| formula | symmetry | functional | ΔE_f [eV/atom] |
|---|---|---|---|
| monoclinic VBaCsTe4 | P21/m, No. 11 | r2SCAN+rVV10 | -1.1 |
| triclinic InSr2S4 | P-1, No. 2 | r2SCAN+rVV10 | -1.7 |
| orthorhombic CaAs3F15 | P212121, No. 19 | r2SCAN | -2.6 |
| tetragonal AgYF4 | I41md, No. 109 | r2SCAN | -3.3 |
| orthorhombic Al3MnV12 | Pmmm, No. 47 | r2SCAN | -0.2 |
| orthorhombic RhSc3Y | Pmmn, No. 59 | r2SCAN | -0.3 |
| tetragonal In5ZnCo2 | P42/m, No. 84 | r2SCAN | 0.0 |
| tetragonal Mg5Y4Ca | P4/mmm, No. 123 | r2SCAN | -0.1 |
| Tl4NpO5 | I4/m | r2SCAN | -1.7 |
| orthorhombic NpMnSe3 | Cmcm, No. 63 | r2SCAN | -1.3 |
| tetragonal W4Nb5Ta | P4/mmm, No. 123 | r2SCAN | 0.0 |
| orthorhombic Fe2MoV3 | Cmmm, No. 65 | r2SCAN | -0.1 |
| monoclinic PbRbCsS2 | C2/m, No. 12 | r2SCAN+rVV10 | -1.0 |
| trigonal MgLaKBr6 | P-31c, No. 163 | r2SCAN+rVV10 | -2.0 |
| tetragonal Al7CuY2 | P4mm, No. 99 | r2SCAN | -0.4 |
| Pt7In | Fm-3m | r2SCAN | -0.2 |
| monoclinic Zr5Sb | C2/m, No. 12 | r2SCAN | -0.3 |
| monoclinic SrEuO2H2I2 | Cm, No. 8 | r2SCAN | -2.0 |
| tetragonal AuTi2HfC | P4/mmm, No. 123 | r2SCAN | -0.7 |
| tetragonal IrMn3 | P4/mmm, No. 123 | r2SCAN | -0.4 |
| NaMgNiAtO6 | P312 | r2SCAN+U | -1.3 |
| PtPb2 | I4/mcm | r2SCAN | -0.2 |
| monoclinic WTa3 | P2/m, No. 10 | r2SCAN | 0.0 |
| tetragonal Ga2ZnRuSr | P4/mmm, No. 123 | r2SCAN | -0.4 |